r²SCAN on r²SCAN+rVV10 geometries run on amorphous SiO2 of ordinary density, built by bond switching, one HCl molecule, at one cell's bottleneck, centred 2.49 Å from the nearest atom of the undisturbed glass, closest contact H to O 2.55 Å (remark: not checked against measurements; the glass is a bond-switching model; the gas only turns or shifts at the saddle; the top is approximate, as no saddle converged) finished: percolation barrier for permeation through the glass, measured from the free gas = 0.67 eV, diffusion barrier (highest point on the lowest-barrier path through the glass, relative to the lowest-energy site) = 0.87 eV
rev-vdW-DF2 on r²SCAN+rVV10 geometries run on a-Zr2Al2O7, one Ar atom (remark: not checked against measurements; a learned potential made the glass; in some cells a lower path may be missing, or one of the path's saddles is unconfirmed, so the barrier may be too low) finished: median permeation barrier over 5 cells (highest point on the lowest-barrier path through the glass, relative to the free gas) = 5.59 eV, energy barrier for diffusion along the easiest path through the glass (highest point minus lowest-energy site, median of 5 supercells) = 4.07 eV
r²SCAN on r²SCAN+rVV10 geometries run on a-HfO2, one triplet O2 molecule (remark: not checked against measurements; a learned potential made the glass; the search can miss sites where the gas takes an electron or reacts; for the intact gas, which may also react with the glass; may be too low, as a cell with no path isn't counted; in some cells the gas only turns or shifts at the saddle, or the gas is partly an ion, which semilocal DFT favours, or some of the gas's spin passes to the glass, or a lower path may be missing, or the top is approximate, as no saddle converged) finished: median permeation barrier over 4 cells (highest point on the lowest-barrier path through the glass, relative to the free gas) = 3.87 eV, energy barrier for diffusion along the easiest path through the glass (highest point minus lowest-energy site, median of 4 supercells) = 2.47 eV
r²SCAN on r²SCAN+rVV10 geometries run on a-As2Se3, one H2O molecule, at the bottleneck in one periodic cell, closest contact 2.66 Å between H of the gas and Se of the glass, opening centred 2.43 Å from the nearest atom of the undisturbed structure (remark: not checked against measurements; a learned potential made the glass; a lower path may be missing) finished: percolation barrier for permeation through the glass, measured from the free gas = 0.27 eV, diffusion barrier (highest point on the lowest-barrier path through the glass, relative to the lowest-energy site) = 0.75 eV
r²SCAN on r²SCAN+rVV10 geometries run on a-Hf2Si2O5N2, one N2 molecule, at one cell's bottleneck, in a ring of 2 Hf, 4 Si, 2 N and 4 O atoms, centred 1.79 Å from the nearest atom of the undisturbed glass, closest contact N to O 2.28 Å (remark: not checked against measurements; a learned potential made the glass; for the intact gas, which may also react with the glass) finished: percolation barrier for permeation through the glass, measured from the free gas = 3.00 eV, diffusion barrier (highest point on the lowest-barrier path through the glass, relative to the lowest-energy site) = 2.66 eV
r²SCAN on r²SCAN+rVV10 geometries run on a-GeS2, one Cl2 molecule, at one cell's bottleneck, in a ring of 9 Ge and 9 S atoms, centred 2.16 Å from the nearest atom of the undisturbed glass, closest contact Cl to S 3.08 Å (remark: not checked against measurements; a learned potential made the glass; for the intact gas, which may also react with the glass; one of the path's saddles is unconfirmed, so the barrier may be too low) finished: percolation barrier for permeation through the glass, measured from the free gas = 0.65 eV, diffusion barrier (highest point on the lowest-barrier path through the glass, relative to the lowest-energy site) = 1.02 eV
r²SCAN on r²SCAN+rVV10 geometries run on a-Si:H with 10 at.% H (H12Si108 model), one Xe atom, at one cell's bottleneck, in a ring of 16 Si atoms, centred 1.33 Å from the nearest atom of the undisturbed glass, closest contact Xe to H 2.43 Å (remark: not checked against measurements; a learned potential made the glass) finished: percolation barrier for permeation through the glass, measured from the free gas = 3.62 eV, diffusion barrier (highest point on the lowest-barrier path through the glass, relative to the lowest-energy site) = 2.60 eV
r²SCAN on r²SCAN+rVV10 geometries run on a-SiBCN containing 8 at.% H (Si28B24N54C8H10 cell), one Xe atom, at one cell's bottleneck, in a ring of 8 Si, 3 B and 11 N atoms, centred 1.71 Å from the nearest atom of the undisturbed glass, closest contact Xe to H 2.51 Å (remark: not checked against measurements; the glass is a bond-switching model) finished: percolation barrier for permeation through the glass, measured from the free gas = 3.76 eV